Compound  Symmetry  System  Functional  Result
CrNb₃  C2/m  -  optB88-vdW  calculated bandgap 0.0 eV
CrFe₃Te₄  P4̄3m  -2% (001) biaxial strain  PBEsol  net spin moment 0.9 Bohr magnetons per atom